Calculated properties

Al2Cd3Se6 [R3] / v2-sregTM / direction-averaged hole mass mh (harmonic mean): 0.739 m₀
SrSiAs2 [I-42d] / r2SCAN / direction-averaged hole mass mh (harmonic mean): 0.303 m₀
CdCaBr2 [R-3m] / r²SCAN+rVV10+SOC / direction-averaged hole mass mh (harmonic mean): 0.828 m₀
NbHfAgO5 [C2/c] / LDA (remark: doubtful) / direction-averaged hole mass mh (harmonic mean): 3.963 m₀
Au2BaSiSe2Te2 [C2] / rev-vdW-DF2 / direction-averaged hole mass mh (harmonic mean): 0.556 m₀
BiAlS3 [P21/m] / r2SCAN / direction-averaged hole mass mh (harmonic mean): 0.507 m₀
Bi3Al3CdZn2Te3 [Cm] / r2SCAN / direction-averaged hole mass mh (harmonic mean): 0.092 m₀ / highest zone-center phonon frequency of the computed cell: 299.6 cm^-1 / mixing enthalpy with respect to R3m CdAlBiTe and R3m ZnAlBiTe: -1.301 meV/atom
RbBrF2 [P6_3/mmc] / r2SCAN / direction-averaged hole mass mh (harmonic mean): 2.864 m₀
Sr4SSe3 [Pmmm] / r2SCAN / direction-averaged hole mass mh (harmonic mean): 0.494 m₀ / highest zone-center phonon frequency of the computed cell: 208.8 cm^-1
Pb6S3Se2Te [C2/m] / PBEsol (remark: doubtful: the gap is so narrow that the bands may be inverted) / direction-averaged hole mass mh (harmonic mean): 0.102 m₀
MgCd3SeTe3 [P3m1] / TASK / direction-averaged hole mass mh (harmonic mean): 0.397 m₀
Zn2CsBO3Cl2 [R32] / r2SCAN / direction-averaged hole mass mh (harmonic mean): 2.005 m₀
Mg3HgS4 [R3m] / r²SCAN+SOC / direction-averaged hole mass mh (harmonic mean): 1.013 m₀
Cu2TeCl6 [R-3] / rVV10 (remark: doubtful) / direction-averaged hole mass mh (harmonic mean): 2.926 m₀
Ba2Al3GaSe8 [Pm] / r2SCAN / direction-averaged hole mass mh (harmonic mean): 0.858 m₀ / highest zone-center phonon frequency of the computed cell: 429.4 cm^-1 / mixing enthalpy with respect to Cccm BaGa2Se4 and Cccm BaAl2Se4: 0.853 meV/atom
MgSrO2 [P3_121] / r²SCAN+D3(BJ)-ATM / direction-averaged hole mass mh (harmonic mean): 3.286 m₀